Computed values

| Compound | Symmetry | System | Method | Cubic forces at classical thermal displacements percent of harmonic | Four phonon percent of heat carrying phonons scattering | Tunnelling percent of conductivity |
|---|---|---|---|---|---|---|
| gallium telluride Ga7Te10 | R32, no. 155 | calculated at 300 K | r²SCAN+rVV10 | 19 | 18 | 8 |
| Ni3Sn-type SnMn3 | - | calculated at 300 K | DFT (r2SCAN) | 18 | 11 | 4 |
| In2Ga4O9 | P-3c1 | at 300 K | DFT (r2SCAN) | 14 | 7 | 10 |
| SbF5 | C2/c, no. 15 | calculated at 300 K | r²SCAN+rVV10 | 16 | 28 | 16 |
| LuBi2O4Br | P4/mmm | at 300 K | DFT (r2SCAN) | 15 | 10 | 4 |
| calcium bismuth scandium oxide Ca2BiScO6 | P21/c, no. 14 | calculated at 600 K | DFT (r2SCAN) | 23 | 18 | 31 |
| Cd5SeS4 | R3m, no. 160 | calculated at 300 K | r²SCAN+rVV10 | 24 | 36 | 2 |
| Sc2Se3 | P21/m | at 300 K | r²SCAN+rVV10 | 18 | 5 | 3 |